HgPbS2 [Cm] | PET-OMat-S (machine-learned potential) | softest optical mode frequency at q = 0 (negative if unstable): 23.17 cm-1